compound	symmetry	case	theory	remark	near-Fermi-level density of states (DOS, window half-width ≈ 0.4 eV) [states/eV per atom]
Ni4AuCuSn2	R-3m	-	WC	-	0.566
IrSi₂	Fm-3m	neutral point defect Irᵢ, 48 atoms/cell	DFT-r2SCAN	-	0.291
ordered TaAs₀.₅P₀.₅	Imm2	point defect Sn_{Ta} (next to 2 As and 4 P), substitution level 1/18	DFT-PBE	-	0.263
Ti₅Ge₃	P6₃/mcm	-	DFT-PBEsol	-	0.778
NbMoS2Se2	P-6m2	neutral S-on-Se antisite, 24-atom cell	rev-vdW-DF2	doubtful	0.411
GeSi₂C₂Sn	P3m1	-	DFT-r2SCAN	-	0.091
Mo₂TiSiC₄	P3m1	point defect Ta_{Mo} (site 4 of 4), 25% Ta doping	DFT-PBEsol	-	0.476
Ag₂Na	Fd-3m	neutral point defect Hᵢ, 24 atoms/cell	DFT-PBE	-	0.275